First-principles data

compound  symmetry  system  theory  lowest optical phonon at the zone centre (negative if imaginary) [cm⁻¹]
PbO2  C2/m  +3% uniaxial strain along [010]  PET-OMat-S (machine-learned potential)  72.12